First-principles data

Task: estimate the ωB97M-V//ωB97X-D3(BJ) result for the gas-phase dissociative ionization e⁻ + LaCl3(SMe2) → LaCl2(SMe2) + Cl⁺ + 2 e⁻ (remark: not checked against measurements).
Answer: Eth (thermochemical, 0 K) 18.66 eV

Task: estimate the RPBE//r²SCAN+rVV10 result for the reaction H* + H* → H2(g) (recombinative desorption) at the two atoms of one dimer (Ge-H and Ge-H) on otherwise adsorbate-free Si0.5Ge0.5(001) 2×1 surface, epitaxially strained to Si (−2.0%) (surface supercell of 2.36 nm²) (remark: r2SCAN+rVV10 missed its lab check on barriers; a higher saddle may lie on the way; one random arrangement of the alloy; other bonds change too; the surface rearranged as it relaxed).
Answer: barrier height 1.76 eV and reverse activation barrier measured from the adsorbed final state 1.07 eV

Q: What does r²SCAN+rVV10 give for Zr(NEtMe)4 adsorbed on amorphous Al2O3 with 7.2 OH per nm² (coverage 0.45 per nm², intact) (remark: one small patch, and a learned potential made the glass; the surface is metastable, as it has a lower form; at best metastable, as a reacted form is lower in r2SCAN+rVV10; a bond of the surface opens)?
A: The d_min(Zr_ads-O_surf) is 2.57 Å, the d_min(N_ads-Al_surf) is 1.96 Å, the O-H(surf)···N hydrogen bond length (shortest, H···N) is 2.10 Å, the maximum change in Zr–N bond length upon adsorption is 0.272 Å, the maximum change in C–N bond length upon adsorption is 0.030 Å and the largest C-C bond length change upon adsorption is -0.010 Å.

Task: estimate the PBEsol result for Al substituting for Ni at the Σ5 (310)[001] symmetric tilt grain boundary in fluorite NiSi2 (one solute atom per 0.92 nm²) (remark: not checked against measurements; the fracture surfaces are metastable; the cut leaves faces that lie above the crystal's plain ones).
Answer: Rice-Wang embrittlement energy per solute atom, signed negative for embrittlers and positive for cohesion enhancers, solute at its lowest-energy site on either fracture surface -1.03 eV

Q: What does HSE06 give for a pair made of a Pt substitutional and a B substitutional in diamond cubic silicon (charge 0, spin 1/2, about C3v symmetry, nucleus: Pt with 1 B at 2.16 Å and 3 Si at 2.38 Å, part of the defect, 2.16 Å from the atom with the most spin) (remark: transition-metal guests' couplings missed their lab check)?
A: The A_iso(¹⁹⁵Pt) is 1438 MHz and the axial hyperfine parameter b for platinum-195 (defined by A∥ = a + 2b) is 268 MHz.

Task: estimate the ωB97M(2)//PBE0-D3(BJ) result for the gas-phase reaction vtms → Si(CH3)2(CHCH2) + CH3 (vtms: vinyltrimethylsilane, SiC5H12).
Answer: molar reaction enthalpy at 298 K 386.4 kJ mol⁻¹

Q: What does r²SCAN on r²SCAN+rVV10 geometries give for the reaction Ti-O + H2 → Ti-H + H-O of one molecule with one Ti-O bond in amorphous TiO2 (at one 1.92 Å bond picked as typical, with the attacked Ti bonded to 6 O, and the leaving O to 3 Ti at angles of 102° and 160° to the bond) (remark: the same calculation in r2SCAN+rVV10 missed its lab check on reaction energies; a learned potential made the glass; other bonds change too; the search is unsure in glasses with a metal; reducing the cations instead may be far more favourable; the attacked bond doesn't fully break)?
A: The reaction energy ΔE referenced to the isolated molecule and the bare glass, negative if favorable is 1.76 eV.

Task: estimate the RPBE//rev-vdW-DF2 result for the SiHOH* fragmentation step giving OH* + SiH* on an Ru(0001) slab (remark: a bond is so stretched that an adsorbate may be little more than its pieces; the barrier may be far too high, as the path may not begin at the reactant's lowest pose).
Answer: activation energy (Ea) relative to the adsorbed reactant state 1.57 eV

Q: What does r²SCAN+rVV10 give for SiMe4 adsorbed on fluorinated β-Ga2O3(010), with 2.9 terminal F and 8.7 bridging F per nm² (non-dissociative adsorption, θ = 0.73 nm⁻²) (remark: the surface is metastable, as it has a lower form; a bond of the surface opens)?
A: The net QTAIM charge of the adsorbate is 0.31 e and the VL shift upon adsorption is -0.94 eV.

Q: What does r2SCAN give for an In atom (with a share of the trapped electrons; neighbours O at 2.17, 2.21, 2.30, 2.34 and 2.39 Å; nearest metal Zn at 3.11 Å; 2.78 Å from the defect) at interstitial H (charge -1; as a hydroxyl; nearest metals Zn at 2.4 Å, In at 2.6 Å, In at 2.7 Å, In at 2.7 Å and In at 2.8 Å) in a-InGaZnO (In:Ga:Zn = 5:1:3) (remark: a learned potential made the glass; it may ionize in a larger cell; metals trap two of the electrons, and in HSE06 such forms are almost never as stable as charge +1)?
A: The ns(defect) − ns(no defect) within the same atom's sphere is 0.07.

Task: estimate the HSE06 on r²SCAN geometries result for an O atom (bonded to 3 Ga; to 1 In and 2 Ga without the defect; 3.38 Å from the defect) at interstitial H (charge -1; as a hydroxyl; nearest metals Zn at 2.4 Å, In at 2.7 Å, In at 2.8 Å, Ga at 2.8 Å and Ga at 3.0 Å) in amorphous In-Ga-Zn oxide (In:Ga:Zn = 1:3:2) (remark: such values missed their lab check; a learned potential made the glass; it may ionize in a larger cell; metals trap two of the electrons, and in HSE06 such forms are almost never as stable as charge +1).
Answer: ¹⁷O NMR quadrupolar coupling parameter C_Q 4.34 MHz

Task: estimate the scalar-relativistic Hartree-Fock result for a free pair of neutral argon and molybdenum atoms (lowest-lying state found, unrestricted orbitals) (remark: unlike r2SCAN's).
Answer: twice the total spin projection (2S_z) at 0.6 Å 2 and twice the total spin projection (2S_z) at 1.8 Å 6

Q: What does PBEsol on HSE06+D3(BJ) geometries give for interstitial H (charge +1; 0.2 Å into the amorphous HfO2 from the interface; nearest its centre are H at 0.0 Å, O at 1.0 Å and S at 2.0 Å) in a stack of amorphous HfO2 on monolayer MoS2 (remark: atoms' shifts narrowly missed their lab check; one small model of the interface)?
A: The defect-induced O 1s core-level binding-energy shift without final-state effects, for an individual atom 3.0 Å from the defect centre is 0.20 eV, the defect-induced O 1s core-level binding-energy shift without final-state effects, for an individual atom 3.2 Å from the defect centre is 0.20 eV, the defect-induced O 1s core-level binding-energy shift without final-state effects, for an individual atom 3.3 Å from the defect centre is 0.27 eV, the defect-induced O 1s core-level binding-energy shift without final-state effects, for an individual atom 3.5 Å from the defect centre is 0.19 eV, the defect-induced O 1s core-level binding-energy shift without final-state effects, for an individual atom 3.6 Å from the defect centre is 0.30 eV and the defect-induced initial-state Mo 3d binding-energy shift averaged over 2 atoms 3.7 Å from the defect center is 0.16 eV.

Task: estimate the RPBE result for migration of the Si_Ti–V_Ti pair in alpha-titanium (path: the lowest for long-range travel within one plane) (remark: a rival form or path lies close; the same calculation in PBEsol missed its lab check).
Answer: migration volume (positive if pressure raises the barrier) 3.7 Å³, rate of change of the diffusion barrier with equibiaxial tensile strain in the (001) plane -79 meV/%, minimum strain derivative of the migration barrier over orientations, uniaxial stress along [100] (tensile strain positive) -55 meV/% and (∂Em/∂ε)_max over orientations, uniaxial stress along [100], tension positive 38 meV/%

Task: estimate the HSE06 on r²SCAN geometries result for 3.0×10²¹ cm⁻³ Sb-doped SiC (polytype 4H, P63mc, Si-site dopant fraction 6.25%) (neutral dopant in a periodic supercell, quasi-cubic site with 4 C neighbors, undoped r2SCAN lattice parameters, 3m site symmetry, without SOC) (remark: not checked against measurements; another form is close in energy, and other methods may prefer it).
Answer: ΔE of the lowest split CBM level (doped minus undoped) -0.319 eV, spectral weight of the lowest sublevel of the split CBM 77 %, dopant-induced shift of the second-lowest CBM sublevel -0.154 eV, spectral weight of the second-lowest level formed by splitting of the conduction band edge Ec 8 %, energy shift due to doping of the third-lowest-lying level of the split conduction band bottom -0.047 eV and spectral weight of the third-lowest level into which the conduction band edge splits 12 %

Task: estimate the ωB97M-V/SMD//B3LYP-D4 with 12 explicit outer waters result for [Mg(NH3)(H2O)5]²⁺(aq) (octahedral, spin multiplicity 1).
Answer: total intrinsic atomic orbital (IAO) charge on the outer waters 0.46 e

Task: estimate the PBEsol result for Sr-doped monoclinic HfO2 (P21/c) with Sr on 3.12% of cation sites and charge-compensating vacancies on 1.56% of O sites (epitaxially strained to the (001) plane of the polar phase at +3% biaxial strain, in its own lowest-energy orientation, single Hf31SrO63 SQS) (remark: not checked against measurements).
Answer: ΔE relative to the polar Pca2_1 film -109.6 meV per formula unit

Task: estimate the TASK result for an O vacancy with added 2 H near the interface of amorphous Al2O3 on amorphous In3GaZn2O8 (0.4 Å into the amorphous In3GaZn2O8 from interface 1) (remark: one site in one model; shallow levels aren't counted; the passivant doesn't stay bonded at the defect).
Answer: lowest-formation-energy charge state with the Fermi level at the valence band edge of amorphous In3GaZn2O8 4 e and defect charge state with the Fermi level at the conduction band edge of amorphous In3GaZn2O8 2 e

Task: estimate the r2SCAN result for a Ga atom (bonded to 4 O; 2.80 Å from the defect) at an O vacancy (charge +2; the missing O was bonded to 1 In, 2 Ga and 1 Zn; nearest metals Ga at 2.3 Å, In at 2.4 Å, Ga at 2.5 Å, Ga at 2.8 Å and Zn at 2.9 Å) in InGaZnO4 in the amorphous phase (remark: not checked against measurements; a learned potential made the glass; without the cell's charged background, about 0.2 eV higher per unit of positive charge; with the core hole its sign may differ).
Answer: initial-state contribution to the Ga 1s binding energy shift from the average over Ga atoms in the defect-free film 0.14 eV and Ga 1s binding energy shift in the initial-state approximation, relative to the same atom without the defect 0.19 eV

Q: What does r²SCAN+rVV10 give for an unsupported 6-cation-layer (101) slab cleaved from ferroelectric o-HfO2 (Pca21) (polar along c, each face carrying 3 H2O per 36 Å² cell, with 1 H⁺ fewer on the positive face and 1 more on the negative face) (remark: the same calculation in HSE06 missed its lab check; sensitive to the arrangement of H; the k-mesh can miss a band edge)?
A: The IP (bulk VBM, P⁺ surface) is 5.39 eV and the ionisation potential from the bulk valence band maximum at the negatively polarised face is 5.57 eV.

Task: estimate the r2SCAN result for a Zn atom (bonded to 3 O; to 4 O without the defect; 3.28 Å from the defect) at interstitial H (charge -1; as a hydroxyl; nearest metals Ga at 2.5 Å, Zn at 2.8 Å, In at 2.9 Å, Ga at 3.0 Å and Zn at 3.3 Å) in a-InGaZnO (In:Ga:Zn = 1:1:2) (remark: not checked against measurements; a learned potential made the glass; metals trap two of the electrons, and in HSE06 such forms are almost never as stable as charge +1; includes a lasting rearrangement of the glass; without the cell's charged background, about 0.2 eV higher per unit of positive charge; with the core hole its sign may differ).
Answer: initial-state contribution to the Zn 1s binding energy shift from the average over Zn atoms in the defect-free film 0.54 eV and Zn 1s binding energy shift in the initial-state approximation, relative to the same atom without the defect 1.13 eV

Q: What does binary-encounter-Bethe (BEB) theory on Hartree-Fock orbitals with an ωB97M-V threshold give for gaseous CHCl2Br (name: bromodichloromethane) (remark: not checked against measurements)?
A: The Maxwellian EII rate coefficient at kT_e = 2 eV is 2.2e-16 m³/s, the Maxwellian EII rate coefficient at kT_e = 3 eV is 2.1e-15 m³/s, the Maxwellian EII rate coefficient at kT_e = 5 eV is 1.5e-14 m³/s and the Maxwellian EII rate coefficient at kT_e = 10 eV is 8.2e-14 m³/s.

Task: estimate the HSE06 result for wurtzite AlN co-doped with Zn (25% of cation sites) and Sn (25% of cation sites) (zero pressure, one Al24Zn12Sn12N48 SQS, single-domain state) (remark: not checked against measurements).
Answer: piezoelectric stress coefficient e33 1.32 C/m2, piezoelectric stress coefficient e31 -0.54 C/m2, piezoelectric stress coefficient e15 -0.37 C/m2 and effective thin-film piezoelectric coefficient e31,f -0.95 C/m2

Q: What does r²SCAN+rVV10 give for wurtzite AlN with 16.7% Y on the cation sublattice ((0001) epitaxial film, 0% biaxial strain, alloy modeled by one Al40Y8N48 SQS)?
A: The volume per cation site is 22.84 Å³, the lattice constant ratio (c/a) is 1.574, the internal parameter u averaged over the cell is 0.3868 and the average biaxial film stress σf (compressive negative) is 0.0 GPa.